DFT results

Crystal  Symmetry  Case  Method  Remark  Result
monoclinic HfO2  P2_1/c  (C_{O} + V_{O}) complex, q = -2, 4-fold coordinated O site, host O–Hf bond lengths 2.14–2.25 Å  r²SCAN  such values missed their lab check  O 1s initial-state CLS (binding-energy scale, perfect-crystal reference) of one atom at a distance of 3.3 Å from the defect centre -0.50 eV; O 1s initial-state CLS (binding-energy scale, perfect-crystal reference) of one atom at a distance of 3.9 Å from the defect centre -0.31 eV; O 1s initial-state CLS (binding-energy scale, perfect-crystal reference) of one atom at a distance of 4.0 Å from the defect centre -0.48 eV; O 1s initial-state CLS (binding-energy scale, perfect-crystal reference) of one atom at a distance of 4.7 Å from the defect centre -0.53 eV; O 1s initial-state CLS (binding-energy scale, perfect-crystal reference) of one atom at a distance of 5.3 Å from the defect centre -0.59 eV
ordered Hf0.5Zr0.5O2  Pc  (Al_{Hf} + C_{O}) complex, polar o-phase, (001) planes stacked Hf/Zr/Hf/Zr, q = +3, O site with 2 × d(Hf–O) of 2.04–2.13 Å and 1 × d(Zr–O) of 2.17 Å  r²SCAN  such values missed their lab check  O 1s initial-state CLS (binding-energy scale, perfect-crystal reference) of one atom at a distance of 3.0 Å from the defect centre 0.55 eV; O 1s initial-state CLS (binding-energy scale, perfect-crystal reference) of one atom at a distance of 3.4 Å from the defect centre 0.48 eV; initial-state EB(defective) − EB(pristine) for O 1s, averaged over 2 atoms 3.7 Å from the defect center 0.54 eV; O 1s initial-state CLS (binding-energy scale, perfect-crystal reference) of one atom at a distance of 3.8 Å from the defect centre 0.76 eV; O 1s initial-state CLS (binding-energy scale, perfect-crystal reference) of one atom at a distance of 3.9 Å from the defect centre 0.39 eV; O 1s initial-state CLS (binding-energy scale, perfect-crystal reference) of one atom at a distance of 5.2 Å from the defect centre 0.59 eV
monoclinic ZrO2  -  (Cl_{O} + N_{O}) complex, defect charge 0, O sites with CN = 3 (host O–Zr 2.05–2.16 Å) and CN = 4 (host O–Zr 2.15–2.27 Å)  r²SCAN  such values missed their lab check  O 1s BE(defective) − BE(pristine), initial state only, single atom, 2nd highest value of 3 kinds of site at 3.9 Å from the defect centre -0.04 eV; oxygen 1s initial-state core-level shift (CLS) in binding energy with respect to the pristine crystal, for the one atom with the highest value among 3 inequivalent types 3.9 Å from the center of the defect 0.04 eV; O 1s initial-state CLS (binding-energy scale, perfect-crystal reference) of one atom at a distance of 4.5 Å from the defect centre 0.21 eV; O 1s initial-state CLS (binding-energy scale, perfect-crystal reference) of one atom at a distance of 4.7 Å from the defect centre 0.22 eV; O 1s initial-state CLS (binding-energy scale, perfect-crystal reference) of one atom at a distance of 5.3 Å from the defect centre 0.40 eV
InGaZnO4  P2/m  (F_{i} + H_{i}) complex, host with row-type Ga–Zn order, defect in charge state q = 0  r²SCAN  such values missed their lab check  oxygen 1s initial-state core-level shift (CLS) in binding energy with respect to the pristine crystal, for the one atom with the highest value among 3 inequivalent types 3.0 Å from the center of the defect 0.08 eV; O 1s initial-state CLS (binding-energy scale, perfect-crystal reference) of one atom at a distance of 3.3 Å from the defect centre -0.02 eV; O 1s initial-state CLS (binding-energy scale, perfect-crystal reference) of one atom at a distance of 3.4 Å from the defect centre 0.05 eV; O 1s initial-state CLS (binding-energy scale, perfect-crystal reference) of one atom at a distance of 5.1 Å from the defect centre -0.45 eV; O 1s initial-state CLS (binding-energy scale, perfect-crystal reference) of one atom at a distance of 5.3 Å from the defect centre -0.38 eV
β-Ga2O3  C2/m  N on O's site next to Sn on Ga's site, charge 0, on the O site with 4 Ga at 1.87 to 2.07 Å and the Ga site with 6 O at 1.94 to 2.07 Å  r²SCAN  such values missed their lab check  oxygen 1s initial-state core-level shift (CLS) in binding energy with respect to the pristine crystal, for the one atom with the lower value among 2 inequivalent types 2.2 Å from the center of the defect -0.02 eV; initial-state ΔEB(O 1s) w.r.t. perfect crystal (one atom at r = 2.2 Å from defect center, higher-valued of 2 site types at this r) 0.10 eV; O 1s initial-state CLS (binding-energy scale, perfect-crystal reference) of one atom at a distance of 2.4 Å from the defect centre 0.26 eV; O 1s initial-state CLS (binding-energy scale, perfect-crystal reference) of one atom at a distance of 2.5 Å from the defect centre 0.27 eV; oxygen 1s initial-state chemical shift in binding energy, referenced to the perfect lattice, for the atom with the 4th highest value among 4 distinct kinds lying 3.1 Å from the centre of the defect -0.32 eV; ΔEB(O 1s) relative to the perfect crystal (initial state, mean of 2 atoms 3.1 Å from the defect centre, 3rd highest value among 4 kinds of site there) -0.09 eV
quartz (SiO2)  P3_221  V_{Si}, charge state -4  r²SCAN  such values missed their lab check; an unsure alignment  O 1s initial-state CLS (binding-energy scale, perfect-crystal reference) of one atom at a distance of 1.3 Å from the defect centre -2.97 eV; O 1s initial-state CLS (binding-energy scale, perfect-crystal reference) of one atom at a distance of 1.9 Å from the defect centre -2.95 eV; O 1s initial-state CLS (binding-energy scale, perfect-crystal reference) of one atom at a distance of 2.4 Å from the defect centre -4.13 eV; O 1s initial-state CLS (binding-energy scale, perfect-crystal reference) of one atom at a distance of 2.7 Å from the defect centre -6.18 eV; O 1s initial-state CLS (binding-energy scale, perfect-crystal reference) of one atom at a distance of 3.0 Å from the defect centre -2.66 eV; O 1s initial-state CLS (binding-energy scale, perfect-crystal reference) of one atom at a distance of 3.2 Å from the defect centre -2.53 eV
alpha-Al2O3  -  (Ga_{Al} + V_{O}) complex, charge state 0  r²SCAN  such values missed their lab check  initial-state ΔEB(O 1s) w.r.t. perfect crystal (one atom at r = 3.1 Å from defect center, higher-valued of 2 site types at this r) 0.39 eV; O 1s initial-state CLS (binding-energy scale, perfect-crystal reference) of one atom at a distance of 3.2 Å from the defect centre -0.89 eV; O 1s initial-state CLS (binding-energy scale, perfect-crystal reference) of one atom at a distance of 3.4 Å from the defect centre 0.13 eV
alpha-SnO  P4/nmm  N_{O}, charge state -1  r²SCAN  such values missed their lab check  initial-state EB(defective) − EB(pristine) for O 1s, averaged over 4 atoms 2.8 Å from the defect center -0.31 eV; initial-state EB(defective) − EB(pristine) for O 1s, averaged over 4 atoms 3.8 Å from the defect center -0.26 eV
bixbyite In2O3  Ia-3  (V_{In} + V_{O}) complex, q = -1, 6-fold coordinated In site, host In–O bond lengths 2.13–2.23 Å  r²SCAN  such values missed their lab check  initial-state ΔEB(O 1s) w.r.t. perfect crystal (one atom at r = 3.5 Å from defect center, higher-valued of 2 site types at this r) 0.29 eV; O 1s initial-state CLS (binding-energy scale, perfect-crystal reference) of one atom at a distance of 3.6 Å from the defect centre 0.43 eV
Cu2O  Pn-3m  (V_{Cu} + H_{i}) complex, charge state 0  r²SCAN  such values missed their lab check  O 1s initial-state CLS (binding-energy scale, perfect-crystal reference) of one atom at a distance of 1.2 Å from the defect centre 0.46 eV; O 1s initial-state CLS (binding-energy scale, perfect-crystal reference) of one atom at a distance of 1.4 Å from the defect centre -0.62 eV; O 1s initial-state CLS (binding-energy scale, perfect-crystal reference) of one atom at a distance of 3.5 Å from the defect centre 0.01 eV
rutile GeO2  P4_2/mnm  (Si_{Ge} + V_{O}) complex, charge state +2  r²SCAN  such values missed their lab check  initial-state EB(defective) − EB(pristine) for O 1s, averaged over 4 atoms 1.9 Å from the defect center 0.79 eV; O 1s initial-state CLS (binding-energy scale, perfect-crystal reference) of one atom at a distance of 2.8 Å from the defect centre 1.01 eV; initial-state Ge 2p core-level binding energy shift relative to the pristine crystal, averaged over 2 atoms at 2.9 Å from the defect center (lower value of 2 inequivalent site types at that distance) 0.70 eV; Ge 2p BE(defective) − BE(pristine), initial state only, 2-atom mean for the higher-valued of 2 kinds of site at 2.9 Å from the defect centre 1.08 eV; initial-state EB(defective) − EB(pristine) for O 1s, averaged over 2 atoms 3.1 Å from the defect center 0.81 eV; initial-state O 1s core-level binding energy shift relative to the pristine crystal, averaged over 4 atoms at 3.3 Å from the defect center (lower value of 2 inequivalent site types at that distance) 0.81 eV